Computed values

Ga-Zn-O in the amorphous phase (Ga:Zn at. ratio 1:5), Zn atom (neighbours O at 1.96, 2.04, 2.10 and 2.30 Å; H at 1.68 Å; nearest metal Zn at 2.67 Å; 1.68 Å from the defect) at interstitial H (charge -1; as H on metal; nearest metals Zn at 1.7 Å, Zn at 1.8 Å, Zn at 2.8 Å, Zn at 3.3 Å and Zn at 3.4 Å)
functional: r2SCAN ΔSCF
remark: not checked against measurements; a learned potential made the glass; usually not the lowest form at this charge; without the cell's charged background, about 0.2 eV higher per unit of positive charge
ΔEB(Zn 2p) with respect to the pristine-film Zn average: -0.31 eV

In-Zn-O in the amorphous phase (In:Zn at. ratio 1:2), Zn atom (neighbours O at 1.94, 1.98, 2.03 and 2.05 Å; nearest metal Zn at 2.97 Å), defect-free, melt-quenched sample 5
functional: r2SCAN ΔSCF
remark: not checked against measurements; a learned potential made the glass
ΔEB(Zn 2p) with respect to the pristine-film Zn average: 0.18 eV

amorphous In-Zn oxide (In:Zn = 1:5), Zn atom (neighbours O at 1.94, 1.95 and 1.95 Å; H at 1.65 Å; nearest metal Zn at 2.85 Å; 1.65 Å from the defect) at an O vacancy holding two H (charge 0; as two H on metals; the missing O was bonded to 2 In and 2 Zn; nearest metals Zn at 2.1 Å, Zn at 2.1 Å, In at 2.2 Å, In at 2.8 Å and Zn at 3.2 Å)
functional: LAK ΔSCF on r2SCAN geometries
remark: not checked against measurements; a learned potential made the glass
ΔEB(Zn 2p) with respect to the pristine-film Zn average: -0.12 eV

In-Zn-O in the amorphous phase (In:Zn at. ratio 1:3), metal atom (of those within 4 Å) whose 1s level changes most at an O vacancy (charge +2)
functional: LAK ΔSCF on r2SCAN geometries
remark: not checked against measurements; a learned potential made the glass; without the cell's charged background, about 0.2 eV higher per unit of positive charge; some sites include a lasting rearrangement of the glass
mean Zn 2p core-level binding-energy shift over 31 Zn sites (relative to the Zn mean in the defect-free film): 0.49 eV
lowest Zn 2p binding energy shift among 31 Zn sites with respect to the Zn average in the defect-free film: -0.04 eV
Eb(Zn 2p, highest of 31 Zn sites) − Eb(Zn 2p, defect-free film mean): 0.90 eV
Zn 2p core-level shift (CLS) averaged over the 18 sites with 3 O as bonded neighbours and referenced to the mean Zn binding energy in the defect-free film: 0.63 eV
Zn 2p core-level shift (CLS) averaged over the 13 sites with 4 O as bonded neighbours and referenced to the mean Zn binding energy in the defect-free film: 0.30 eV

Ga-Zn-O in the amorphous phase (Ga:Zn at. ratio 1:1), Zn atom (neighbours O at 1.91, 1.92, 2.11 and 2.11 Å; nearest metal Ga at 2.77 Å), defect-free, melt-quenched sample 4
functional: r2SCAN ΔSCF
remark: not checked against measurements; a learned potential made the glass
ΔEB(Zn 2p) with respect to the pristine-film Zn average: 1.06 eV

Ga-Zn-O in the amorphous phase (Ga:Zn at. ratio 1:2), Zn atom (with a share of the trapped electrons; neighbours O at 2.00, 2.18 and 2.30 Å; nearest metal Zn at 2.44 Å; 2.8 Å from the defect) at an O vacancy holding one H (charge -1; as H on metal; the missing O was bonded to 1 Ga and 3 Zn; nearest metals Ga at 1.8 Å, Zn at 2.1 Å, Zn at 2.2 Å, Zn at 2.8 Å and Zn at 3.2 Å)
functional: LAK ΔSCF on r2SCAN geometries
remark: not checked against measurements; a learned potential made the glass; metals trap two of the electrons, and in HSE06 such forms are almost never as stable as charge +1; without the cell's charged background, about 0.2 eV higher per unit of positive charge
ΔEB(Zn 2p) with respect to the pristine-film Zn average: 0.32 eV

a-In–Ga–Zn–O with cation ratio In:Ga:Zn = 1:3:6, Zn atom (with a share of the trapped electrons; neighbours O at 2.00, 2.06 and 2.12 Å; nearest metal Ga at 2.55 Å; 2.35 Å from the defect) at interstitial H (charge -1; as a hydroxyl; nearest metals Ga at 2.3 Å, Zn at 2.3 Å, Zn at 2.6 Å, Zn at 2.7 Å and Zn at 2.8 Å)
functional: r2SCAN ΔSCF
remark: not checked against measurements; a learned potential made the glass; metals trap two of the electrons, and in HSE06 such forms are almost never as stable as charge +1; without the cell's charged background, about 0.2 eV higher per unit of positive charge
ΔEB(Zn 2p) with respect to the pristine-film Zn average: 0.03 eV